1. an O vacancy near the interface of SiO2 on Si0.75Ge0.25(001) strained to Si, 2.0 Å into the amorphous SiO2 from interface 1, total charge 0, reaction: Si-Si + HCl → Si-Cl + H-Si: r2SCAN+rVV10 (remark: one path at one site in one model; may include a change elsewhere in the stack; not checked against measurements) forward barrier 0.93 eV, reverse barrier 2.22 eV, reaction energy (final less initial state) -1.28 eV
2. the aqueous cleavage of the Si-N bond of Si(CH3)(NH2)2-NHSiH3 (a cluster model of SiCN) by H2PO4⁻, 3 further explicit waters, etchant at 1 mol/L, associative path: ωB97M-V/SMD//B3LYP-D4 (remark: this method missed its lab check) electronic energy of the reactant complex relative to the separated reactants -52.9 kJ/mol, electronic energy of the first transition state relative to the separated reactants (Si-O forms) -47.0 kJ/mol, electronic energy of the first intermediate relative to the separated reactants (adduct) -90.1 kJ/mol, electronic energy of the second transition state relative to the separated reactants (H transfer) -54.9 kJ/mol, electronic energy of the second intermediate relative to the separated reactants (adduct) -87.5 kJ/mol, electronic energy of the third transition state relative to the separated reactants (Si-N breaks) -66.5 kJ/mol
3. Ni(CH₂CHCH₂)(CH₂CHCH)* → Ni(CH₂CHCH₂)* + CH₂CHCH* step on the Ni/Si-terminated NiSi(010) slab (bulk axes ordered b < a < c): optB88-vdW//rev-vdW-DF2 (remark: this method puts whole depositions too far uphill) reaction energy (each species adsorbed separately) -0.84 eV
4. (101) surface of α-cristobalite SiO₂ with 4.9 Q³ silanols per nm², reaction La-O-H* + InMe3 → La-O-InMe2* + CH4 (next cycle's ligand exchange; following O-H* + LaCp3 → O-La(C5H5)2* + CpH and then O-La(C5H5)2* + H2O → O-La(C5H5)(OH)* + CpH and then O-La(C5H5)(OH)* + H2O → O-La(OH)2* + CpH; the grafted La is bonded to two O and two OH of the surface), 1.63 nm² cell: rev-vdW-DF2//r2SCAN+rVV10 (remark: not checked against measurements; the reference surface relaxed to a lower form; the starting fragment isn't quite the equation's) adsorption energy before reaction (negative if bound) -1.02 eV, reaction energy (from the separated reactants to the separated products) -1.72 eV, reaction energy (from the separated reactants to the adsorbed products, before desorption) -1.80 eV, desorption energy of the gaseous product 0.08 eV
5. amorphous Ga-Zn oxide (Ga:Zn = 1:2), Ga atom (neighbours O at 1.82, 1.83 and 1.86 Å; nearest metal Zn at 2.98 Å; 1.74 Å from the defect) with the most spin in its sphere at an O vacancy (charge +1; the missing O was bonded to 3 Ga and 1 Zn; nearest metals Ga at 1.7 Å, Ga at 1.9 Å, Ga at 2.3 Å, Zn at 2.4 Å and Ga at 3.1 Å): r²SCAN (remark: a learned potential made the glass; this form is never the stable one in HSE06) net s spin on the atom (in its PAW sphere) 0.042 electrons, net p spin on the atom (in its PAW sphere) 0.077 electrons, net d spin on the atom (in its PAW sphere) 0.013 electrons
6. acidic hydrolysis of Si(SiH₃)₃–Cl (a cluster model for Si after halogen-based etching) at its Si–Cl bond by H₃O⁺ in water, 1 further explicit water, etchant at 1 mol/L, direct path with no adduct: ωB97M-V/SMD//B3LYP-D4 (remark: this method missed its lab check; rough, as its top isn't a saddle; with so few waters the barrier may be far off) Gibbs energy barrier at 25 °C (largest rise from the reactants or any minimum reached first) 116.0 kJ/mol, log10 of the Eyring rate per bond in s⁻¹ (25 °C, 1 mol/L of etchant) -7.5, log10 of the second-order Eyring rate constant per bond in L mol⁻¹ s⁻¹ (25 °C, dilute limit) -7.5
7. 2H-WS₂ in #194, S-site C complexed with S-site C, 2H polytype, at the measured lattice, charge 0, D3h symmetry, atom: the other of the defect's two C, with 1 C and 3 W as neighbours: r²SCAN single-atom (Einstein) wavenumber (stiffest axis, with all other atoms held) 693 cm-1, single-atom (Einstein) wavenumber (middle axis, with all other atoms held) 686 cm-1, single-atom (Einstein) wavenumber (softest axis, with all other atoms held) 610 cm-1
8. R3m InGaZnO₄ with Ta substituted for 6.25% of the Zn atoms (7.7×10²⁰ cm⁻³), crystal with Ga and Zn in separate layers, periodic array of neutral dopants, at the undoped r2SCAN lattice, site symmetry m, no spin-orbit coupling: r²SCAN (remark: the same calculation in HSE06 missed its lab check) Fermi level above the valence band edge 3.438 eV, rise of the absorption edge 1.712 eV, optical effective mass of the electrons 0.623 m_e, unscreened plasma energy 2.26 eV
9. W diffusion along the coincidence interface between Mo (110) and the Ti-terminated (111) face of TiN, matched at 14:13 surface cells, rotated by 0.8°, TiN strained by 0.2% and -2.7%: GGA-PBEsol (remark: the same calculation in r2SCAN missed its lab check; an idealized interface) energy of the substitutional W above the most stable state of W there 0.00 eV, energy of the pair of substitutional W and a vacancy on Mo sites above the most stable state of W there 2.91 eV
10. initially bare Mo(100), then modified (added F: 1.3 per nm²), recoil ejection of MoF from the surface, kick along the outward normal to the group MoF as a whole with ligands that it shared with its neighbours, which has 9 Mo-Mo and 1 F-Mo bonds to the surface and whose Mo lies 1.69 Å below the highest atom, 0.79 nm² cell at 0 K: r²SCAN mean length of its Mo-Mo bonds to the surface (before the kick) 2.96 Å, length of its F-Mo bond to the surface (before the kick) 2.14 Å, Mo-F bond length within the group (before the kick) 2.14 Å, total Bader charge of the group (before the kick) -0.44 e, Bader charge of the kicked Mo (before the kick) 0.26 e, mean Bader charge of the Mo bonded to it (before the kick) 0.02 e
11. oxidative addition of CH₃CH₂I to Rh(hfac)(CO) in the gas phase, giving Rh(C₂H₅)(hfac)I(CO), hfac: hexafluoroacetylacetonate: ωB97X-D3(BJ) reaction entropy at 298 K and 1 bar -187.6 J/(mol K), zero-point contribution to the reaction enthalpy 5.3 kJ/mol
12. an extra He atom in amorphous Ti35Si22N43, in one cell, at the highest saddle of the easiest endless path, with nearby atoms N 1.99, Ti 1.99, N 2.03, Ti 2.30, Ti 2.43 Å away, without zero-point energy: r²SCAN (remark: not checked against measurements; for H in metallic glasses such barriers are mostly above the measured ones; a learned potential made the glass) activation energy of permeation (per atom, from He gas) 2.80 eV
13. wurtzite GaN in P63mc, Ca on Ga's site next to a vacancy of N, charge 0, atom: N with 3 Ga at 1.89 to 1.90 Å and 1 Ca at 2.22 Å, 2.2 Å from the defect: r2SCAN ΔSCF (remark: such values missed their lab check) core-level N 1s binding-energy shift (relative to the perfect crystal) -0.91 eV, initial-state part of the N 1s shift (relative to the perfect crystal) -1.01 eV, final-state (screening) part of the N 1s shift (relative to the perfect crystal) 0.10 eV
14. monoclinic ZrO2 in P21/c, Mg on Zr's site next to N on O's site, in its lowest form at each charge: HSE (remark: not checked against measurements) transition level above valence band (+2/+1) 2.13 eV, pressure coefficient of the transition level's height above the valence band (+2/+1) -15 meV/GPa, pressure coefficient of the transition level's depth below the conduction band (+2/+1) 12 meV/GPa
15. isolated manganese adatom on the (100) surface of copper subjected to 1.5% tensile biaxial strain: transition-state theory on PBEsol with r2SCAN+rVV10's prefactor (remark: not checked against measurements; the prefactor is assumed, and may be tenfold off) rate per path of exchange with a surface atom (25 °C) 1.5 s⁻¹, rate per path of exchange with a surface atom (100 °C) 450 s⁻¹, rate per path of exchange with a surface atom (250 °C) 300000 s⁻¹, rate per path of exchange with a surface atom (400 °C) 1.1e+07 s⁻¹
16. gaseous Ru(cyclo[CH2CH2CHCHCH2CHCHCH])(CH2CHCH2)2: ωB97X-D3(BJ) dipole moment 1.18 D
17. HfSiO4 in I41/amd, F on O's site next to F on O's site, charge +1, spin 1/2, about C2 symmetry, nucleus: O with 1 Si at 1.63 Å and 2 Hf at 2.13 to 2.24 Å, 3.41 Å from the atom with the most spin, mean of 2 alike: r2SCAN on HSE06 geometries (remark: this charge is never the stable one) quadrupole coupling eQVzz/h of ¹⁷O -2.38 MHz, net spin on the atom (in its Voronoi cell) 0.032 electrons
18. Al(CH3)2 adsorbed on Al-terminated RuAl(100) precovered with 1.9 chd per nm², 1.61 nm² cell, chd: 1,3-cyclohexadiene: r2SCAN+rVV10//rev-vdW-DF2 (remark: the same calculation in rev-vdW-DF2 missed its lab check on clean surfaces; the program warned about an electronic state) formation energy (against Al(s), CH4(g) and H2(g)) 0.50 eV
19. wurtzite AlN in #186, Al-site Ge complexed with Al-site B, charge +1, Cs symmetry: PBEsol at r2SCAN's lattice mean distance from B to 3 N neighbours (for the defect's B) 1.640 Å
20. Si(100)-(2×1), with one OH and one H on each dimer, and every OH on the same side of the row, band of the torsion of OH bonded to Si (one mode per cell) at the reacting site before the step O-H* + O-MoO2Cl* → (O)2MoO2* + HCl (earlier: MoO2Cl2 binds at O-H and loses Cl as HCl), 1.2 nm² cell: rev-vdW-DF2 (remark: not checked against measurements) infrared intensity (per cell, field normal to the surface) 1.0 km/mol
21. amorphous In-Ga-Zn oxide (In:Ga:Zn = 1:1:4), H atom (neighbours Ga at 1.68 Å (which has 3 O), Zn at 1.75 Å (3 O); nearest O at 2.78 and 2.83 Å) at an O vacancy holding one H (charge 0; as H on metal; the missing O was bonded to 1 Ga and 2 Zn; nearest metals Ga at 1.9 Å, Zn at 2.0 Å, Zn at 2.3 Å, In at 2.8 Å and Zn at 3.5 Å): r²SCAN (remark: a learned potential made the glass; it may ionize in a larger cell; this form is never the stable one in HSE06) net s spin on the atom (in its PAW sphere) 0.013 electrons
22. antipolar orthorhombic (Pbca) Hf₀.₂₅Zr₀.₇₅O₂ doped with 3.12 cat.% Mg, charge-compensated by oxygen vacancies on 1.56% of the O sites, stress-free, one quasi-random Zr24Hf7MgO63 cell: r2SCAN+rVV10 (remark: not checked against measurements) energy relative to the polar Pca21 phase -12.2 meV per formula unit
23. clean c(4×4)β surface of AlAs(001), reaction SiH4(g) → SiH3* + H* (dissociative adsorption) at the two atoms of one dimer (bare As and bare As), the dimer is the middle one of its block, 1.28 nm² cell: r2SCAN+rVV10 (remark: other bonds change too) change in the cell's outward dipole (with the products adsorbed, from the surface before the step) 0.37 e Å
24. Si–O bond scission in Si(OH)₂F-OSi(OH)₃, a molecular model of SiO₂, via acidic hydrolysis with H₃O⁺ in water, no further explicit waters, etchant at 1 mol/L, associative path: ωB97M-V/C-PCM//B3LYP-D4 (remark: this method missed its lab check; with so few waters the separated reactants lie too high, so the etchant seems too reactive) Gibbs energy of the reactant complex relative to the separated reactants (25 °C) -20.5 kJ/mol, Gibbs energy of the first transition state relative to the separated reactants (Si-O forms and H transfer, 25 °C) 69.8 kJ/mol, Gibbs energy of the intermediate relative to the separated reactants (adduct, 25 °C) 38.3 kJ/mol, Gibbs energy of the second transition state relative to the separated reactants (Si-O breaks and H transfer, 25 °C) 53.1 kJ/mol, Gibbs energy of the product complex relative to the separated reactants (25 °C) 24.4 kJ/mol
25. reaction SiH3Cl* → SiH3* + Cl* on Si-terminated IrSi(011) (axes b < a < c) precovered with 2.5 CH2CHCH2 per nm², 1.57 nm² cell: rev-vdW-DF2 (remark: the saddle has no imaginary mode on a rigid slab; the layer rearranges into a higher form than its reference, and a lower one may exist; the saddle is mainly another motion than the bond's breaking; further bonds break past the saddle) Si-Cl distance in the transition state (breaking bond) 2.10 Å, net Bader charge on the adsorbate in the transition state 0.01 e, zero-point correction to the forward barrier -0.03 eV
26. Ir(Me-amd)(CO)₂* -> Ir(CH₃NC(CH₃)NCH₂)(CO)₂* + H* on Ir(111) with 7.4×10¹⁴ Si cm⁻² preadsorbed, 1.61 nm² cell, Me-amd: N,N'-dimethylacetamidinate: harmonic transition-state theory on RPBE//rev-vdW-DF2 (remark: the surface itself rearranges; may be too fast, as any rise to the separated fragments isn't counted) log10 of the forward rate constant in s⁻¹ (200 °C) 1.9, log10 of the forward rate constant in s⁻¹ (300 °C) 3.9, log10 of the forward rate constant in s⁻¹ (400 °C) 5.2, log10 of the reaction probability per collision from the gas (300 °C) -4.6
27. clean monoclinic HfO₂(1̄11) surface, band of the antisymmetric C-H stretch of CH3 bonded to Si (5 modes per cell) at the reacting site after the step SiMe3Cl → SiMe3* + Cl*, 1.3 nm² cell: rev-vdW-DF2 (remark: the product may have lower forms) mean length of the stretching bonds 1.103 Å
28. HfZrO4 in Pc, Sc on Hf's site, polar orthorhombic phase, Hf and Zr in alternate (001) planes, charge 0, spin 1/2, about C1 symmetry, nucleus: Hf with 7 O at 2.03 to 2.25 Å, 2.25 Å from the atom with the most spin: HSE (remark: a lower, rearranged state exists; the isotropic part lacks core polarization) principal ¹⁷⁷Hf hyperfine value (smallest in size) -13.8 MHz, principal ¹⁷⁷Hf hyperfine value (middle in size) -14.9 MHz, principal ¹⁷⁷Hf hyperfine value (largest in size) -16.5 MHz
29. sapphire (Al₂O₃), Al-site Zr complexed with Al-site Ga, charge 0, spin 1/2, about C1 symmetry, nucleus: O with 3 Al at 1.82 to 1.94 Å and 1 Zr at 2.09 Å, 2.09 Å from the atom with the most spin: HSE (remark: this charge is never the stable one) principal ¹⁷O hyperfine value (smallest in size) 5.28 MHz, principal ¹⁷O hyperfine value (middle in size) 5.62 MHz, principal ¹⁷O hyperfine value (largest in size) -10.1 MHz, core-polarization part of the isotropic ¹⁷O hyperfine coupling 2.62 MHz
30. indium gallium oxide (amorphous, 3 In per 1 Ga), O atom (bonded to 3 In; 3.21 Å from the defect) at interstitial H (charge -1; as H on metal; nearest metals Ga at 1.6 Å, Ga at 2.9 Å, In at 2.9 Å, In at 3.0 Å and Ga at 3.2 Å): LAK on r2SCAN geometries (remark: such values missed their lab check; a learned potential made the glass; usually not the lowest form at this charge) quadrupole coupling C_Q of ¹⁷O 4.73 MHz
31. amorphous HfO2 on amorphous In3GaZn2O8, Zn atom (bonded to 3 O at 2.01 to 2.15 Å and 1 In at 2.65 Å; 1.7 Å from the defect's centre; 0.1 Å into the amorphous In3GaZn2O8 from the interface) at an O vacancy (charge 0; 0.4 Å into the amorphous HfO2 from the interface) in a stack: PBEsol ΔSCF on HSE06 geometries (remark: atoms' shifts narrowly missed their lab check; one small model of the interface) core-level Zn 2p binding-energy shift (relative to the mean line inside the amorphous In3GaZn2O8 without the defect) -0.02 eV, initial-state part of the Zn 2p shift (relative to the mean line inside the amorphous In3GaZn2O8 without the defect) 0.52 eV, final-state (screening) part of the Zn 2p shift (relative to the mean line inside the amorphous In3GaZn2O8 without the defect) -0.54 eV
32. bixbyite In₂O₃ in #206, O-site Te, net spin 1 μB at charge +3 and 0 μB at charge +2, in a metastable form at charge +2: r²SCAN (remark: it has rearranged away from the named sites; one charge is never the lowest (negative U); such energies were too low in their lab check) vertical photoionization energy (electron release from charge +2) 1.57 eV